| formula | symmetry | system | method | remark | result |
|---|---|---|---|---|---|
| MoSiO<sub>5</sub> | P4/n | (001)-oriented surface | r²SCAN+U+rVV10 | - | ionization energy 8.59 eV |
| Cs<sub>2</sub>BaSiO<sub>4</sub> | C2/m | (111)-oriented surface | r²SCAN | perhaps lowered by a distortion | surface formation energy 0.47 J m⁻² |
| BiRhHf<sub>15</sub>Ti<sub>7</sub>O<sub>48</sub> | Cmm2 | - | the Bethe-Salpeter equation (on r²SCAN's bands) | - | BSE-calculated electron–hole binding energy of the lowest-lying spin-singlet exciton 0.347 eV |
| CoAl<sub>3</sub>O<sub>6</sub> | Pc | (010)-oriented surface, ISPIN = 1 | r²SCAN | - | surface formation energy 3.58 J m⁻² |